Computed values

With PET-OMat-S (machine-learned potential), we obtain for Ga5AlAs6 (space group C222) a bulk modulus of 60 GPa.